Simulation summary

- AlCd22Gd6 (No. 225): PBE+U volume 23.9 Å³ per atom